DFT results

According to a mean-field microkinetic model on RPBE//rev-vdW-DF2 (worse than guessing on published processes), molybdenum thermal ALD on the Mo(110) surface by alternating MoCl5 and HCOOH pulses (doses: 10 Pa for 2 s then 100 Pa for 10 s, with 5 s purges) (remark: this model missed its lab check; etching; that may be false, as this functional puts deposition too far uphill; etching may be this functional's error) has a net Mo growth per cycle at 400 °C of -0.29 atoms/nm².